DFT results

Ba6GeSnO2 [#123]
functional: SevenNet-0 (machine-learned potential)
bulk modulus K: 38 GPa

In3AlB2N6 [#8], at 10 GPa
functional: GGA-PBEsol
electron effective mass m*: 0.25 m₀